* interstitial B near the interface of SiO2 on Si3N4, 1.1 Å into the amorphous Si3N4 from interface 2, bonded to 1 N + 2 O at charge +3, bonded to 1 N + 1 O + 1 Si at charge -1: HSE06 hybrid DFT (remark: one site in one model; shallow levels aren't counted; includes a wider rearrangement of the stack; its rebonding leaves an atom further out short of a bond) stable charge with the Fermi level at the VBM of amorphous Si3N4 3 e, stable charge with the Fermi level at the CBM of amorphous Si3N4 -1 e